Within transition-state theory on optB88-vdW//r2SCAN+rVV10 (no better than guessing on published processes), the initial uptake of tetrakis(ethylmethylamido)hafnium with no inhibitor on WO₃ (amorphous, OH: 4.1 nm⁻², W native oxide model) vs SiO₂ (amorphous, OH: 4.1 nm⁻²) (gas-phase precursor at a pressure of 10 Pa) (remark: r2SCAN+rVV10 missed its lab check on sticking probabilities; first steps on ideal surfaces, not a film's selectivity; one patch of a glass that a learned potential made; the slab has a lower form; this approach missed its lab check on selectivity; uptake on SiO2 may be too high; uptake on oxidised W may be too high) is found to have a log10 of the uptake rate on oxidised W over that on SiO2 (150 °C) of 0.0, a log10 of the uptake rate on oxidised W over that on SiO2 (250 °C) of 0.0 and a log10 of the uptake rate on oxidised W over that on SiO2 (350 °C) of 0.0.